{"formula": "Mg₃Zn₂O₅", "sg": "No. 139", "case": "pressurized to 12 GPa", "xc": "SCAN", "theoretical minimum direct energy gap [eV]": 4.325}
{"formula": "KInH2F4", "sg": "I422", "xc": "DD-r2SCANH+SOC", "theoretical minimum direct energy gap [eV]": 7.053}
{"formula": "SrBi₂HfO₆", "sg": "No. 146", "case": "pressurized to 4 GPa", "xc": "r2SCAN+D3(BJ)", "theoretical minimum direct energy gap [eV]": 3.518}
{"formula": "Mg3ZnO4", "sg": "Cmmm", "case": "at 8 GPa", "xc": "r²SCAN", "theoretical minimum direct energy gap [eV]": 4.562}
{"formula": "GaAl₄P₅", "sg": "No. 82", "case": "(001) plane strained biaxially by +0.8%", "xc": "SCAN", "theoretical minimum direct energy gap [eV]": 2.485}
{"formula": "CaNaSCl", "sg": "R3m", "xc": "optPBE-vdW", "theoretical minimum direct energy gap [eV]": 3.241}
{"formula": "Cd₂Zn₂Se₃Te", "sg": "No. 6", "case": "strained +2.25% in shear between [001] and [010]", "xc": "LAK", "theoretical minimum direct energy gap [eV]": 1.491}
{"formula": "Mg₂In₃GaO₈", "sg": "No. 166", "xc": "HSEsol+SOC", "theoretical minimum direct energy gap [eV]": 3.525}
{"formula": "CdGaSbTe", "sg": "No. 160", "xc": "B3PW91", "theoretical minimum direct energy gap [eV]": 0.868}
{"formula": "MgCdZn₂S₄", "sg": "No. 121", "case": "under uniaxial strain of +1.5% in the [110] direction", "xc": "WC", "theoretical minimum direct energy gap [eV]": 1.882}
{"formula": "Li₂AlCoO₄", "sg": "No. 10", "xc": "HSE", "theoretical minimum direct energy gap [eV]": 4.434}
{"formula": "Na2SrPbBr6", "sg": "R3", "case": "on the lattice of Na2SrPbCl6", "xc": "HSE", "theoretical minimum direct energy gap [eV]": 4.684}
{"formula": "ScGaAl₂N₄", "sg": "No. 8", "xc": "LC-ωPBE", "theoretical minimum direct energy gap [eV]": 9.927}
{"formula": "Na4HgSb2", "sg": "R-3m", "xc": "HSE", "theoretical minimum direct energy gap [eV]": 1.436}
{"formula": "Cd₃Nb₂O₈", "sg": "No. 12", "xc": "DD-RSH-CAM", "theoretical minimum direct energy gap [eV]": 6.208}
{"formula": "InAlP₂", "sg": "No. 115", "case": "pressurized to 0.5 GPa", "xc": "DD-r2SCANH", "theoretical minimum direct energy gap [eV]": 2.332, "experiment": "Al0.5In0.5P (alloy, F-43m): smallest direct gap = 2.61 eV (film, 6e+17 carriers per cm³, p-type cladding layer in laser structure, photoreflectance)"}